Calculated properties

crystal	symmetry	theory	remark	energy of mixing ΔE_mix (reference states: AgBiO3 and NaBiO3, both in space group R-3) [meV atom⁻¹]
NaAgBi2O6	R3	PW91	doubtful: the cell and its end members may not have kept one structure	-3.015